First-principles data

Task: estimate the optB88-vdW result for GeBiSe₃ in P3̄1m, #162.
Answer: highest zone-centre vibration of the computed cell 300.0 cm⁻¹